{"compound": "CoSr₂O₂Br₂", "space_group": "I4/mmm, no. 139", "system": "Cl-for-O substitution, substituted fraction x = 1/10", "method": "BEEF-vdW", "DOS within ~0.4 eV of E_F [states/eV per atom]": 0.316, "spin polarisation of the electronic states near the Fermi level [%]": -73.05, "total spin magnetic moment of the cell [Bohr magnetons]": 11.41, "highest spin magnetic moment among all atomic sites [Bohr magnetons]": 2.089}
{"compound": "BeAg2SnS4", "space_group": "I-42m", "method": "HISS", "electron effective mass m* [m0]": 0.25}
{"compound": "SrPd2Al", "space_group": "Pmmn", "system": "(100) surface, 8.6 Å film", "method": "v2-sregTM", "DOS within ~0.2 eV of E_F [states/eV per atom]": 0.428}
{"compound": "Co₃B(100) surface", "space_group": "Pnma, no. 62", "system": "5.1-Å-thick slab", "method": "HSE06", "WF [eV]": 4.0}
{"compound": "Ir₄Sb₃AsTe₄", "space_group": "P1, no. 1", "method": "HSE06", "IrAsTe–IrSbTe mixing energy (Pca21 endmembers as reference) [meV/atom]": 18.95}
{"compound": "L21 AlCu₂Ti", "method": "OFR2", "DOS within ~0.4 eV of E_F [states/eV per atom]": 0.427}
{"compound": "cubic Al₃Zr", "system": "vanadium-for-Zr substitution, substituted fraction x = 1/8", "method": "r2SCAN+SOC", "remark": "doubtful", "substitution energy E_sub [eV]": 1.7}
{"compound": "AlGaFe₂", "space_group": "Fm3̄m, no. 225", "system": "neutral vacant Fe site, relative to the pure elements, supercell of 32 atoms", "method": "PET-OMat-S (machine-learned potential)", "E_f [eV]": 0.4}